Computed values

Calculations on CoAl (cobalt aluminide) (space group Pm-3m) (under [111] uniaxial tensile stress) with r2SCAN (remark: run without spin, though a magnetic state lies lower at the highest stress) yield a transverse strain (along [1-10], at 30% tensile strain) of -5.3 % and a transverse strain (along [1-10], at 32.5% tensile strain) of -5.7 %.
With HISS, we obtain for C on Si's site next to interstitial Cu in diamond cubic Si (space group Fd-3m) (net spin 0 μB at charge +1 and 1 μB at charge 0) (remark: one charge is never the lowest (negative U); the pair isn't bound at some charges; such values missed their lab check) a relaxation energy (charge +1, from the geometry of charge 0) of 0.03 eV, a Huang Rhys factor (charge +1, from the geometry of charge 0) of 0.86, an effective phonon energy (charge +1, along the +1/0 configuration coordinate) of 35 meV, a relaxation energy (charge 0, from the geometry of charge +1) of 0.03 eV, a Huang Rhys factor (charge 0, from the geometry of charge +1) of 0.78 and an effective phonon energy (charge 0, along the +1/0 configuration coordinate) of 32 meV.
Calculations on one Pb atom on free-standing monolayer 1H-WSe2 with one W vacancy with RPBE on r2SCAN+rVV10 geometries (remark: the same calculation in r2SCAN+rVV10 missed its lab check) yield a binding energy (at its deepest site, against the free atom, positive if bound) of 2.03 eV, an energy relative to the free atom (at the transition state for passing through) of -0.76 eV, an energy relative to an adatom on the pristine sheet (at its deepest site) of -1.61 eV and an energy relative to an adatom on the pristine sheet (at the transition state for passing through) of -0.34 eV.
With r2SCAN on r2SCAN+rVV10 geometries, we obtain for a C atom (bonded to 3 H and Al; one of 2 alike) of intact adsorbed AlMe2Cl on AlN(0001) with NH2 (θ = 3/4) and NH3 (θ = 1/4) coadsorbed on separate top-layer Al atoms (adsorbed at an areal density of 1.00/nm²) (remark: the slab has an unscreened polarization field) a Bader charge of C (ground state) of -0.71 e, a Bader charge of C (with the core hole, counting its charge) of -1.37 e, an adsorbate's gain of Bader electrons with the core hole (which overstates the charge transfer) of 0.10 and a range of the initial-state C 1s shifts over the like atoms (highest less lowest) of 0.05 eV.
Calculations on H⁻ formation from gaseous AsH3 by electron-induced ion-pair dissociation, leaving AsH2⁺ with ωB97M-V//ωB97X-D3(BJ) (remark: not checked against measurements) yield a thermochemical threshold energy at 0 K of 11.64 eV.
Calculations on the aqueous equilibrium [In(H2O)6]³⁺ + C6H8N3O2⁻ ⇌ [In(C6H8N3O2)(H2O)3]²⁺ + 3 H2O (ligand, in any protonation state: L-histidinate) with r2SCAN-D4/SMD//B3LYP-D4 with no outer waters (remark: the same calculation in ωB97M-V/SMD missed its lab check; the method's mean absolute error on like measurements is 8.8 log units) yield a log10 of the binding constant at 25 °C of 25.8.
With B2GP-PLYP-D3(BJ)//ωB97X-D3(BJ), we obtain for the process InH2F(g) + e⁻ → InH2(g) + F⁺(g) + 2e⁻ (remark: not checked against measurements) a thermochemical threshold energy at 0 K of 22.44 eV.
Calculations on CaPd5 (space group P6/mmm) with PBEsol + Boltzmann transport (remark: the same calculation in r2SCAN missed its lab check) yield a phonon-limited resistivity at 295 K (along a) of 19.3 μΩ cm, a phonon-limited resistivity at 295 K (along c) of 14.0 μΩ cm and a phonon-limited resistivity at 295 K (averaged over directions) of 17.1 μΩ cm.
With PBE0-D3(BJ), we obtain for the gas-phase reaction Zr(CH3O)(MeCp)2(CH3) → Zr(cyclo[C(CH2)CHCHCHCH])(MeCp)(CH3) + CH3OH (remark: the same calculation in ωB97M-V missed its lab check on main-group barriers; the saddle lies below the separated products) an activation enthalpy at 298 K (one step) of 177.0 kJ/mol and an activation entropy at 298 K and 1 bar (one step) of -26 J/(mol K).
Calculations on La/Ta co-substituted Hf0.5Zr0.5O2 (monoclinic, P21/c) with cation fractions of 3.12% and 3.12%, respectively (zero pressure, one Hf15Zr15LaTaO64 SQS) with r2SCAN+rVV10 (remark: not checked against measurements) yield a Hill bulk modulus of 168 GPa and a Hill shear modulus of 96 GPa.
Calculations on the gas-phase reaction W(CO)5(py) → W(CO)5 + pyridine (py: pyridine) with a collision-limit estimate on PBE0-D3(BJ) (remark: not checked against measurements) yield a log10 of an upper bound on the high-pressure rate constant in s⁻¹ (200 °C) of 1.3, a log10 of an upper bound on the high-pressure rate constant in s⁻¹ (300 °C) of 4.4 and a log10 of an upper bound on the high-pressure rate constant in s⁻¹ (400 °C) of 6.6.
Calculations on the surface reaction Al(CH3CH(CH2)CH3)2(ads) → Al(CH3CH(CH2)CH3)(ads) + CH3CH(CH2)CH3(ads) on IrAl(110) with Al/Ir termination with r2SCAN+rVV10//rev-vdW-DF2 (remark: this method puts whole depositions too far uphill) yield a reaction energy (each species adsorbed separately) of -0.32 eV.
With scalar-relativistic r2SCAN, we obtain for an isolated system of one neutral technetium atom and one neutral lanthanum atom (for the lowest-energy unrestricted determinant found) an expectation value of S² (0.35 Å apart) of 0.00, an expectation value of S² (0.4 Å apart) of 0.00, an expectation value of S² (0.45 Å apart) of 0.00, an expectation value of S² (0.5 Å apart) of 0.00, an expectation value of S² (0.6 Å apart) of 12 and an expectation value of S² (0.7 Å apart) of 1.01.
Calculations on a free-standing rutile (P42/mnm) SnO2(110) slab with 4 cation layers (biaxial strain ε = +2%, bare surfaces) with one-shot HSE06 on r2SCAN+rVV10 orbitals and geometries (remark: not checked against measurements; a one-shot gap may be too wide; the k-mesh can miss a band edge) yield an electron affinity (mean of both faces) of 6.42 eV and a calculated band gap (counting any surface states) of 2.16 eV.
Calculations on w-Al0.75Sc0.25N:Ga with Ga at 8.33% of cation sites ((0001) film, +3% biaxial strain, one Al32Sc12Ga4N48 SQS) with r2SCAN+rVV10 (remark: not checked against measurements) yield a lattice constant a of 3.320 Å and a lattice constant c of 4.857 Å.
Calculations on Ta(NMe2)5 adsorbed on hydroxylated monoclinic ZrO2(-111), with 4.5 bridging OH per nm² (coverage 0.75 per nm², reacted: TaC10H31N5 (with H from the surface, on O)) with rev-vdW-DF2//r2SCAN+rVV10 (remark: not checked against measurements; other products may be lower) yield a reactive adsorption energy from the gas (negative if exothermic) of -1.72 eV.